DFT results

Formula & Symmetry & Case & Functional & Remark & Result \\
\hline
cubic C & No. 227 & relaxed (111)[112̄] shear, constant hydrostatic P = 8 GPa, stress and strain measured from the pressurized state & r2SCAN & - & true (Cauchy) shear stress when sheared by 21% 85.7 GPa; true (Cauchy) shear stress when sheared by 24.5% 92.8 GPa; true (Cauchy) shear stress when sheared by 28% 97.7 GPa; true (Cauchy) shear stress when sheared by 31.5% 100.9 GPa; true (Cauchy) shear stress when sheared by 32.6% 101.1 GPa; true (Cauchy) shear stress when sheared by 33.2% 101.2 GPa \\
amorphous indium gallium oxide with an atomic In:Ga ratio of 3:1 & - & O atom (neighbours In at 2.11 Å (which has 5 O), In at 2.16 Å (5 O), In at 2.25 Å (5 O), In at 2.37 Å (5 O); 2.83 Å from the defect) at an O vacancy holding one H (charge +1; as H on metal; the missing O was bonded to 4 In; nearest metals In at 2.1 Å, In at 2.2 Å, In at 2.3 Å, In at 3.0 Å and Ga at 3.3 Å) & LAK ΔSCF on r2SCAN geometries & not checked against measurements; a learned potential made the glass; without the cell's charged background, about 0.2 eV higher per unit of positive charge & EB(O 1s) − ⟨EB(O 1s, defect-free film)⟩ 0.03 eV \\
antipolar Pbca phase of ZrO₂ with uncompensated oxygen vacancies at 4.69% of the oxygen sites & - & variable-cell relaxation to zero stress, Zr₃₂O₆₁ supercell & r2SCAN+rVV10 & - & Q_Bader(Zr), mean 2.57 e; Q_Bader(O), mean -1.35 e \\
reaction Ti(N(CH3)2)2* → Ti(N(CH3)2)* + N(CH3)2* on Al-terminated γ-TiAl(110) & - & - & harmonic transition-state theory on r2SCAN+rVV10//rev-vdW-DF2 & the same calculation in rev-vdW-DF2 missed its lab check on barriers; the energy of spin polarization is rev-vdW-DF2's; the slab's lower magnetic state isn't used & lg(k_fwd/s⁻¹) at 200 °C -0.5; lg(k_fwd/s⁻¹) at 300 °C 1.8; lg(k_fwd/s⁻¹) at 400 °C 3.4; base-10 logarithm of the per-site reverse rate constant in s⁻¹ at 300 °C and unit coverages 9.8 \\
the gas-phase dissociative ionization e⁻ + CH2FCH=CH2 → CH2FCCH2⁺ + H + 2 e⁻ & - & parent molecule: 3-fluoropropene & B2GP-PLYP-D3(BJ)//ωB97X-D3(BJ) & this method's mean absolute error is over its lab check's limit & 0 K thermochemical threshold energy 12.64 eV \\
Ta at the Σ5 (210)[001] symmetric tilt grain boundary in fcc Rh & - & one solute atom per 0.81 nm² & RPBE & only its sign in r2SCAN was checked against measurements & change in ideal work of separation per segregant atom, Rice-Wang thermodynamic model, segregant at its most favourable site on either fracture surface (negative if embrittling) -0.19 eV \\
monoclinic (P21/c) ZrO2 with N on 3.12% of the anion sites and H on 3.12% of the anion sites & - & variable-cell relaxation to zero stress, Zr₃₂O₆₀N₂H₂ supercell & r2SCAN & - & mean static dielectric constant at fixed strain 19.9; minimum principal static dielectric constant (clamped, constant strain) 16.9; intermediate principal low-frequency dielectric constant at constant strain, ionic plus electronic 20.9; ε_max^S (static, largest principal value) 21.8 \\
an N vacancy near the interface of SiO2 on Si3N4 & - & 1.1 Å into the amorphous SiO2 from interface 1, at a site bonded to 3 Si, Fermi level at the VBM of amorphous Si3N4, against N2 molecules & HSE06 & one site in one model; the defect moves or rebonds away from this site; probably a metastable form; not converged with the cell's size; not checked against measurements & defect formation energy in charge state -1 5.60 eV \\
amorphous Si₃N₄ with NH₂ and NH surface densities of 4.3 and 4.3 nm⁻², respectively & - & surface Si atom (bonded to 3 N, and to O of the adsorbate; 2.2 Å below the adsorbate-free surface's top heavy atom) beside reacted MeCHO (inserted into a surface Si-N bond), adsorption density 0.86 nm⁻² & r2SCAN ΔSCF on r2SCAN+rVV10 geometries & its lab check passed, but had no case like this; one small patch, and a learned potential made the glass; the surface is metastable, as it has a lower form; other products may be lower & Si 2p3/2 binding energy (referenced to the vacuum level of the adsorbate-free surface, calibrated to one measured line) 105.23 eV; Si 2p3/2 CLS relative to the substrate component 0.00 eV; Si 2p3/2 BE shift from the substrate line (initial-state part only) -0.18 eV; Si 2p3/2 final-state shift vs. the substrate line 0.18 eV \\
Ru(dmbd)(CO)2 adsorbed on Ru(0001) & - & dmbd: 2,3-dimethylbutadiene & rev-vdW-DF2 & - & q_ads (Bader) -0.83 e; work function change upon adsorption at one adsorbate per 1.59 nm² -0.70 eV; ω_max of the adsorbate (harmonic) 3115 cm^-1 \\
SiCl₂CH₃ adsorbate on Mo₃Si(110), Si-terminated & - & - & rev-vdW-DF2 & - & q_ads (Bader) -0.36 e; work function change upon adsorption at one adsorbate per 1.35 nm² 0.20 eV; ω_max of the adsorbate (harmonic) 3031 cm^-1 \\
potassium-doped ZrO₂ in the polar Pca2_1 phase, K on 6.25% of cation sites with compensating V_O on 4.69% of O sites & - & zero stress, single Zr₃₀K₂O₆₁ SQS, single domain, axis 1 ∥ long axis, axis 3 ∥ P (fluorite reference) & PBEsol & not checked against measurements; a more distorted form of the stress-free polar phase is lower & piezoelectric tensor element e33 -1.20 C m⁻²; piezoelectric tensor element e31 -1.18 C m⁻²; piezoelectric tensor element e32 -1.78 C m⁻²; piezoelectric tensor element e15 -0.20 C m⁻²; piezoelectric tensor element e24 0.53 C m⁻² \\
gas-phase dissociative ionization e⁻ + WF5(OiPr) → WF4(OiPr) + F⁺ + 2 e⁻ & - & - & ωB97M-V//ωB97X-D3(BJ) & not checked against measurements & 0 K thermochemical threshold energy 22.29 eV \\
amorphous SiO₂ with a monoclinic HfO₂(001) overlayer & - & O atom (bonded to 1 H at 0.96 Å, 1 Si at 1.83 Å and 1 Hf at 2.19 Å; bonded to the added H; 0.7 Å into the amorphous SiO2 from the interface) at interstitial H (charge +1; 1.5 Å into the amorphous SiO2 from the interface) in a stack & HSE06 & one small model of the interface & q_IAO(O) in the ground state -0.78 e \\
isolated W atom on suspended defect-free single-layer 2H-WSe₂, strained 6% biaxially in tension & - & - & HSE06+rVV10 on r2SCAN+rVV10 geometries & not checked against measurements; a trap on the path costs more to leave & through-sheet diffusion barrier from where the atom lands 1.34 eV \\
a-HfO₂ with a surface OH coverage of 6.7 per nm² & - & inhibitor layer of CF3COOH (bound by CF3COOH + OH* → C2O2F3* + H2O), 1.19 nm² supercell, coverage of 0.8 molecules/nm² & r2SCAN+rVV10 & one patch of a glass that a learned potential made & HOMO level of the slab relative to vacuum -5.92 eV; slab CBM position on the absolute (vacuum) energy scale -2.13 eV \\
cubic TeZn & No. 216 & Ta-on-Zn substitution & r2SCAN+rVV10 with HSE06 band edges & - & lowest stable charge state -1 e \\
pristine RuAl (110) facet & - & surface Ru atom (bonded to 6 Al and 4 Ru, and to Cl of the adsorbate; level with the adsorbate-free surface's top heavy atom; one of 4 alike) beside reacted SiMeCl3 (split into CH3Si (on Al and Ru) and 3 × Cl (on Al and Ru)), adsorption density 1.00 nm⁻² & r2SCAN+rVV10 & other products may be lower & shortest Ru-Al bond distance 2.51 Å; distance from Ru to its farthest bonded Al neighbor 2.66 Å; shortest Ru–Ru bond 2.82 Å; max. Ru-Ru bond distance 3.14 Å; interatomic distance of the Ru-Cl bond (substrate to adsorbate) 2.49 Å \\
the gas-phase reaction Hf(NEt2)4 → HfH(NEt2)3 + EtN=CHMe & - & - & PBE0-D3(BJ) & not checked against measurements; the saddle lies below the separated products & ΔH^‡(298 K), single step 169.0 kJ/mol; entropy change from reactants to transition state at 298 K and 1 bar, one step -17 J/(mol K) \\
gas-phase abstraction Ta((CH3)3CN)(N(CH3)2)3 + H → Ta(CH3C(CH2)(CH3)N)(N(CH3)2)3 + H2 & - & - & transition-state theory with Eckart tunneling on PW6B95-D3(BJ)//ωB97X-D3(BJ) & not checked against measurements & log10 rate constant (cm3 molecule-1 s-1, 100 °C, high-P limit) -14.6; log10 rate constant (cm3 molecule-1 s-1, 200 °C, high-P limit) -13.7; log10 rate constant (cm3 molecule-1 s-1, 300 °C, high-P limit) -13.1; log10 rate constant (cm3 molecule-1 s-1, 400 °C, high-P limit) -12.6 \\
gas-phase reaction HfCl4 + cyclo[OSiH2OSiH2] → Hf(OSiH2OSiH2Cl)Cl3 & - & second reactant: a molecular model of a siloxane ring of two Si; surface modeled: silica & PBE0-D3(BJ)//ωB97X-D3(BJ) & not checked against measurements; the new group bends back onto the metal, which a surface may not allow & reaction enthalpy ΔHr (298 K) -132.1 kJ/mol \\
c-Si & - & substitutional As next to O at an interstitial site, charge +1, Cs symmetry, local vibrational mode: the 2nd highest of 2, mostly of atoms other than the defect's O & r2SCAN & - & kinetic energy distribution (KED) fraction for one silicon atom 1.62 Å from the defect's oxygen 0.47; kinetic energy distribution (KED) fraction for one silicon atom 1.60 Å from the defect's oxygen 0.46; fractional contribution of the defect's oxygen atom to the kinetic energy of the mode 0.04 \\
gaseous TiO & - & name: titanium monoxide & ωB97X-D3(BJ) & - & d(Ti–O) 1.599 Å \\
amorphous indium gallium zinc oxide with an atomic ratio of In:Ga:Zn = 1:1:2 & - & O atom (bonded to 1 In and 3 Zn; 3.28 Å from the defect) at an O vacancy (charge 0; the missing O was bonded to 2 In and 2 Zn; nearest metals Zn at 1.7 Å, In at 2.0 Å, In at 2.1 Å, Zn at 2.4 Å and In at 3.2 Å) & LAK on r2SCAN geometries & such values missed their lab check; a learned potential made the glass & C_Q (e²qQ/h) of ¹⁷O 2.90 MHz \\